DFT results

Calculations on a (010)-oriented monoclinic Ga₄AlAs₅ surface (Cm) (4.1 Å film) with DFT-PBE yield an EA of 3.68 eV.

With r²SCAN+D4, we obtain for a neutral Se-on-Te antisite (site 3 of 3) in a sheet of BiSb3Se3Te3 (20-atom cell) (remark: doubtful) an EA of 4.47 eV.

Calculations on a neutral germanium interstitial in monoclinic GeSi₅N₈ (Pm) (28-atom cell, from the pure elements) with DFT-PBEsol yield an E_f of 5.34 eV.

Calculations on a (11-20)-oriented trigonal GaAlSb₂ surface (P3m1) (6.6 Å film) with DFT-PBE yield an ionization potential of 4.98 eV.